{"compound": "corundum-type Mg4Ta2O9", "system": "(10-10) surface plane, Mg2O2 termination above O, from the bulk band edges", "method": "HSE", "electron affinity [eV]": 1.2}
{"compound": "WTeO6", "space_group": "#148", "system": "(10-10) surface plane, 2 O termination above WTeO2, from the bulk band edges", "method": "r²SCAN", "electron affinity [eV]": 7.0}
{"compound": "Ca2ScRuO6", "space_group": "#14", "system": "(10-1) surface plane, O termination above O and O, from the bulk band edges", "method": "r²SCAN", "electron affinity [eV]": 4.5}
{"compound": "BiRu2O6", "space_group": "#162", "system": "(10-12) surface plane, O termination above Ru, from the bulk band edges", "method": "r²SCAN", "electron affinity [eV]": 5.7}
{"compound": "ordered In0.875Al0.125As", "space_group": "#216", "system": "arsenic antisite on the aluminum site (As_Al)", "method": "r2SCAN+rVV10 with HSE06 band edges", "remark": "further charges may be stable", "photoluminescence linewidth at room temperature for recombination of a valence-band hole with the defect in charge state 0 [eV]": 0.19}
{"compound": "Mg2OSe", "space_group": "#59", "system": "(001) surface plane, MgSe termination above O, from the bulk band edges", "method": "r²SCAN", "electron affinity [eV]": 2.2}
{"compound": "Ag2SiS3", "space_group": "#14", "system": "(001) surface plane, a half layer of Ag termination above 2 S, Ag, S, 2 Si, S, Ag, 2 S, 2 Ag and 2 S, from the bulk band edges", "method": "r²SCAN", "electron affinity [eV]": 3.8}
{"compound": "monoclinic HfO2", "space_group": "P21/c", "system": "Al on Hf's site", "method": "PBE0", "remark": "the host may rearrange around Al_Hf(+1)", "(+1/0) charge transition level above the VBM [eV]": 0.86}
{"compound": "Cs3HgCl5", "space_group": "#62", "system": "(011) surface plane, Cl termination above Cl and Hg, from the bulk band edges", "method": "HSE", "electron affinity [eV]": 3.4}
{"compound": "OsTe2", "space_group": "#58", "system": "hydrogen interstitial defect (H_i), under the most favorable growth conditions for the defect", "method": "r2SCAN with HSE06 band edges", "formation energy (charge +1, Fermi level at VBM) [eV]": 0.87, "formation energy (charge 0, Fermi level at VBM) [eV]": 1.98, "formation energy (charge -1, Fermi level at VBM) [eV]": 3.16}
{"compound": "Pd2Sn", "space_group": "#62", "system": "(001) surface plane, Pd termination above Sn", "method": "r²SCAN", "work function Φ [eV]": 4.4}
{"compound": "Pr3Mn4Sn4", "space_group": "Immm", "system": "(001) surface, ending in Pr over 2 Mn and, on the other side, ending in PrSn2 over Pr", "method": "r²SCAN", "averaged surface energy E_surf [J/m2]": 1.17, "mean tensile surface stress averaged over in-plane directions [N/m]": 1.1}